Within DFT (PBEsol), the Zn5S4Se (010) surface [#8] (5.7 Å thick) is found to have a surface energy of 0.53 J/m2.
Within PET-OMat-S+D3(BJ) (machine-learned potential), the (11-20) surface of Cu2AlGaO4 [P-3m1] (7.4 Å film) is found to have a surface energy of 1.49 J/m2.
Within MACE-MPA-0+D3(BJ) (machine-learned potential), the (11-20) surface of CsNiCl3 [P63/mmc] (7.1 Å film) is found to have a surface energy of 0.33 J/m2.
the Al2NP (11-20) surface [#156] (5.2 Å thick) was studied in LAK (remark: doubtful: it includes the strain energy of another functional's geometry), where its surface energy equals 0.76 J/m2.
Within DFT (PBEsol), the CoCu (001) surface [#59] (10.0 Å thick) is found to have a surface energy of 2.16 J/m2.
Within MACE-MPA-0 (machine-learned potential), the Si5CGe4 (100) surface [#44] (5.6 Å thick) is found to have a surface energy of 0.81 J/m2.
the BeZnSnGeP4 (100) surface [#82] (8.1 Å thick) was studied in DFT (r2SCAN) (remark: doubtful: it includes the strain energy of another functional's geometry), where its surface energy equals 1.10 J/m2.
When the (110) surface of InP (F-43m) is measured, the surface energy is 0.86 J/m² ((110) face, fracture surface energy). Within PBEsol+D3(BJ), the indium(III) phosphide (110) surface (4.2 Å thick) (remark: doubtful: it includes the strain energy of another functional's geometry) is found to have a surface energy of 0.77 J/m2.
Within PET-MAD-S 1.6 (machine-learned potential), the β-silver(I) telluride (001) surface [#14] (15.2 Å thick) is found to have a surface energy of 0.40 J/m2.
the fcc ruthenium metal (110) surface (8.1 Å thick) was studied in EAM (force field), where its surface energy equals 2.90 J/m2.
Within DFT (PBE), the PbSiC2 (11-20) surface [#156] (3.4 Å thick) is found to have a surface energy of 0.81 J/m2.
The (11-20) surface of In2Al5 [R-3m] (6.2 Å film) was studied in MACE-MPA-0 (machine-learned potential), where its surface energy equals 0.49 J/m2.
Within DFT (r2SCAN), the Sc4AlN5 (100) surface [#12] (4.5 Å thick) (remark: doubtful: it includes the strain energy of another functional's geometry) is found to have a surface energy of 3.85 J/m2.
Within PET-OMat-S+D3(BJ) (machine-learned potential), the Cd4HgS5 (11-20) surface [#160] (6.3 Å thick) is found to have a surface energy of 0.54 J/m2.
the tantala (110) surface [#65] (7.3 Å thick) was studied in RPBE (remark: doubtful: it includes the strain energy of another functional's geometry), where its surface energy equals 0.38 J/m2.
Within MACE-MPA-0 (machine-learned potential), the Cd3S2Te (11-20) surface [#164] (6.0 Å thick) is found to have a surface energy of 0.44 J/m2.
Within DFT (r2SCAN), the CaF2-type nickel disilicide (111) surface (15.7 Å thick) (remark: doubtful: it includes the strain energy of another functional's geometry) is found to have a surface energy of 1.15 J/m2.
In the lab, Fe (Im-3m) shows a mean surface energy of 2.17 J/m². the bcc iron (001) surface [#229] (4.2 Å thick) was studied in SevenNet-l3i5 (machine-learned potential), where its surface energy equals 2.14 J/m2.
Within DFT (LDA), the (001) surface of rock-salt GeC [Fm-3m] (8.7 Å film) (remark: doubtful: it includes the strain energy of another functional's geometry) is found to have a surface energy of 1.00 J/m2.
the CoCuSi2 (100) surface [#31] (6.8 Å thick) was studied in PET-OMat-S (machine-learned potential), where its surface energy equals 1.54 J/m2.
Experiment gives ZrO2 (monoclinic, P21/c) a mean surface energy of 2.9 J/m² (surface enthalpy, hydrated surface, averaged over facets, calorimetry on nanoparticles). Within DFT (PBEsol), the zirconium dioxide (001) surface [#62] (19.4 Å thick) is found to have a surface energy of 0.82 J/m2.
the Sn2SeTe (11-20) surface [#166] (8.6 Å thick) was studied in DFT (PBE) (remark: doubtful: it includes the strain energy of another functional's geometry), where its surface energy equals 0.19 J/m2.
the WMo (010) surface [#65] (18.0 Å thick) was studied in optB88-vdW (remark: doubtful: it includes the strain energy of another functional's geometry), where its surface energy equals 3.20 J/m2.
the HfZrSi2 (100) surface [#14] (12.2 Å thick) was studied in PET-OMat-S (machine-learned potential), where its surface energy equals 1.91 J/m2.